Computed values

- Zr2TiS6, neutral zirconium vacancy defect (VZr) in a sheet, 27 atoms per supercell: MS2 (remark: doubtful) conduction band minimum below the vacuum level 5.47 eV
- InSb2Se in R3m: rVV10 (remark: without LO-TO splitting) highest Γ-point phonon frequency 166 cm⁻¹
- Mg2AlBiO6 in R3, neutral bismuth vacancy defect (VBi), supercell size: 40 atoms, reference: pure elements: mBEEF (remark: doubtful: it includes the strain energy of another functional's geometry) defect formation energy 8.35 eV
- Fe5Pd in P2/m: DFT-HSE06 computed energy gap 0.00 eV
- Rb2MnCl4 in I4/mmm: DFT-r2SCAN computed largest energy gap near the Fermi level 3.626 eV, computed HOMO-LUMO gap 3.626 eV
- SrCaHgP2 in Cmc21, neutral calcium on the strontium site (CaSr), supercell size: 30 atoms, reference: pure elements: MACE-MPA-0 (machine-learned potential) defect formation energy 0.20 eV
- hexagonal yttrium disilicide, iridium on the silicon site (IrSi), dopant: Ir, 3.12%: DFT-r2SCAN N(E) within ~0.4 eV of EF 0.452 states/eV per atom
- KMnF3 in P21/m, (100) surface, 8.8 Å film: DFT-HSE06 (remark: not the ground state) computed energy gap 3.70 eV
- Ti2CPb in C2/m: DFT-PBEsol average volume per atom 15.4 Å^3/atom
- Mg3Pb3P2TeO14 in P321, antimony on the phosphorus site (SbP), 1 of 4 replaced: DFT-PBEsol computed largest energy gap near the Fermi level 2.779 eV, computed HOMO-LUMO gap 2.779 eV [experiment: undoped Mg3Pb3P2TeO14 (trigonal, P321): band gap = 4.96 eV]
- Mg5Y in R32: mTASK computed energy gap 0.00 eV
- Ni2InSn2 in Pmmn, (100) facet, slab thickness = 6.6 Å: DFT-PBEsol computed energy gap 0.00 eV